| Formula | System | Method | Remark | Free surface segregation energy of an interstitial solute relative to bulk Ru, solute left in place on cleaving (< 0 when bound) [eV] |
|---|---|---|---|---|
| hcp-Ru STGB (11-21)[1-100] with B solute | one solute atom per 0.84 nm² | DFT (r2SCAN) | not checked against measurements; the host has moments that may be an artifact | -1.62 |